Computed values

r²SCAN+rVV10 gives NaRbSe₃ (space group Cmc2₁, #36) an average volume per atom of 29.2 Å3/atom.

r²SCAN gives SnCrAuS₃ (space group Cmcm, #63) an average volume per atom of 20.8 Å3/atom.

r²SCAN predicts that Ga₂Pt₄Y (space group P4₂/mnm, #136) has a principal EFG component V_zz at the Y site of 4.42 ×10²¹ V/m², a (V_xx − V_yy)/V_zz at the Y site of 0.28, a principal EFG component V_zz at the Ga site of 6.19 ×10²¹ V/m², a (V_xx − V_yy)/V_zz at the Ga site of 0.53, an absolute value of eQV_zz/h at the gallium nucleus of 25.6 MHz and a highest ν_NQR(Ga) of 13.4 MHz.

r²SCAN+rVV10 predicts that MgB₂F₈ (space group C2/m, #12) has a C44 of 13.7 GPa, a C55 of 20.2 GPa, a C66 of 7.8 GPa, a C15 of -8.7 GPa, a C25 of -3.7 GPa and a C35 of -2.6 GPa.

r²SCAN gives La3Pt2Ga4 (space group C2/m) a plasma frequency of 3.07 eV, a Fermi-surface rms average of v_F of 3.52 ×10⁵ m/s, a ρλ of 20.6 ×10⁻¹⁶ Ω m², an ω_p,min of 2.05 eV, a Drude plasma energy (maximum over directions) of 4.03 eV and a ρλ product along the best axis of 12.8 ×10⁻¹⁶ Ω m².

r²SCAN gives GaCuRuMg (space group Pmmm, #47) a CIE 1976 lightness of 70, a CIELAB red-green coordinate a* of 8, a b* of 1 and a C*_ab of 8.

r²SCAN gives PtZn3 (space group Pmmn) an occupation n_5d per Pt atom of 9.4, an occupied Pt 5d band centre relative to E_F of -3.77 eV, an occupation n_3d per Zn atom of 10 and an occupied Zn 3d band centre relative to E_F of -7.81 eV.

r²SCAN+U predicts that AgCu₂MgO₁₀Se₂ (space group P1, #1) has a Bader volume averaged over Ag sites of 20.3 Å³, a Bader volume averaged over Cu sites of 10.0 Å³, a Bader volume averaged over Mg sites of 5.1 Å³, a Bader volume averaged over Se sites of 8.4 Å³ and a Bader volume averaged over O sites of 15.2 Å³.